With r2SCAN meta-GGA, we obtain for InGaAs2 (P3m1) (remark: doubtful: the gap is so narrow that the bands may be crossed or inverted) a theoretical E_g^dir of 0.118 eV. In the lab, Ga0.5In0.5As (alloy, F-43m) shows a band gap of 0.75 eV.

With DFT (PBE), we obtain for Al3InN2P2 (Pm, no. 6) a ρ_calc of 3.648 g/cm3, a nearest-neighbor distance averaged over all atoms of 2.085 Å, a length of lattice vector a of 5.926 Å, a b-axis length of 3.520 Å, a cell parameter along the c axis of 6.241 Å and a conventional unit cell angle β of 92.39 degrees.

Calculations on rock-salt SrO (Fm-3m) with GW (G0W0@LDA) yield a theoretical energy band gap of 5.4 eV. When SrO (Fm-3m) is measured, the band gap is 5.7 eV.

With SCAN, we obtain for Pd6Ge2Si (P-6, no. 174) (+1.5% (0001) biaxial strain, out-of-plane dimension fixed) a density of electronic states g(E) within roughly 0.2 eV on either side of the Fermi level of 0.213 states/eV per atom.

With PET-OMAD-S (machine-learned potential), we obtain for Co2PdSi6 (P-3m1, no. 164) (-4.5% equibiaxial strain in (10-10)) a ΔE vs. the undeformed cell of 37.40 meV/atom and an average in-plane stress (tensile positive) of -9.628 GPa.

Calculations on GeSi2 (Imma, no. 74) (at 6 GPa) with DFT (PBE) yield an orientationally averaged effective hole mass (harmonic average) of 0.196 m0.

With LAK, we obtain for Sn4Cu (I4/mmm, no. 139) a density of electronic states g(E) within roughly 0.2 eV on either side of the Fermi level of 0.406 states/eV per atom.

Calculations on MgZnO2 (Pmma) (-1% biaxial strain in the (100) plane) with MACE-MPA-0+D3(BJ) (machine-learned potential) yield an average volume per atom of 11 Å³/atom.

With r2SCAN meta-GGA, we obtain for MgCdZnO3 (P3m1) a lowest zone-center optical phonon frequency (negative if imaginary) of 29.58 cm⁻¹.

With HSE06@PBE, we obtain for InNaSe2 (R-3m, no. 166) (+1.2% axial strain in the [1-100] direction) a theoretical E_g^dir of 2.019 eV.

With rigid-ion Morse (force field), we obtain for GeSi2O6 (C2, no. 5) (+1% axial strain in the [100] direction) a ΔE vs. the undeformed cell of 0.242 meV/atom and a uniaxial stress (tension positive) of 0.571 GPa.

With DFT (PBEsol), we obtain for Cu2AgPt (P2/m, no. 10) (-1% equibiaxial strain in (001)) a density of electronic states g(E) within roughly 0.2 eV on either side of the Fermi level of 0.352 states/eV per atom, an average v_F of 7.143 10⁵ m/s, a ΔE vs. the undeformed cell of 2.887 meV/atom and an average in-plane stress (tensile positive) of -3.378 GPa.

Calculations on Ba2CsAsBr2 (P-6m2, no. 187) (-1.5% equibiaxial strain in (0001)) with DFT (PBE) yield a ΔE vs. the undeformed cell of 2.669 meV/atom and an average in-plane stress (tensile positive) of -0.687 GPa.

Calculations on CuBr (copper(I) bromide) (F-43m, no. 216) (keeping the CuCl lattice) with PET-OMat-S (machine-learned potential) yield a G_Hill of 2.55 GPa, an aggregate Young's modulus Y (VRH) of 7.57 GPa, a C11 of 97.27 GPa, a C12 of 96.04 GPa, a C44 of 5.86 GPa and an isotropic Poisson ratio (VRH) of 0.487. In the lab, unstrained CuBr (F-43m) shows a C11 of 43.5 GPa, a C12 of 34.9 GPa and a C44 of 14.7 GPa.

With DFT (PBEsol), we obtain for RhVHf2 (Cmmm, no. 65) a magnetic moment of 0.3 μB per atom.

Calculations on GdSrO2Br (Cmcm, no. 63) with PBE+U yield a theoretical E_g sampled on the k-grid (possibly larger than the full-zone gap, set to 0 when less than 0.1 eV) of 2.55 eV.

With WC, we obtain for Ga2InNAs2 (P3m1, no. 156) a density of electronic states g(E) within roughly 0.2 eV on either side of the Fermi level of 0.132 states/eV per atom.

Calculations on Al3PAs2 (C2221, no. 20) with DFT (PBE) (remark: doubtful) yield a CBM effective mass of 0.33 m0.

With r2SCAN meta-GGA, we obtain for LaYSi2O7 (C2, no. 5) (keeping the YLuSi2O7 lattice) an orientationally averaged effective hole mass (harmonic average) of 1.359 m0.

With DFT (PBEsol), we obtain for MnP-type nickel monosilicide (at 20 GPa) a density of electronic states g(E) within roughly 0.2 eV on either side of the Fermi level of 0.214 states/eV per atom.

Calculations on Pb2HfTiO6 (P4mm) with HSE06 hybrid DFT yield a theoretical energy band gap of 3.8 eV.

With DFT (PBEsol), we obtain for Pb2STe (C2/m, no. 12) a length of lattice vector a of 7.515 Å, a b-axis length of 13.23 Å, a cell parameter along the c axis of 7.545 Å, a ρ_calc of 8.095 g/cm3, a nearest-neighbor distance averaged over all atoms of 2.979 Å and a conventional unit cell angle β of 109.6 degrees.

Calculations on an isolated sheet of ReMoS4 with PW91 yield a density of electronic states g(E) within roughly 0.2 eV on either side of the Fermi level of 0.558 states/eV per atom.

Calculations on an isolated sheet of WTe2 (tungsten ditelluride) with HSE06@PBE yield an IP of 4.8 eV.